SnSi₃O₈ [#65] was studied in r2SCAN, where its volume equals 8.8 Å³/atom.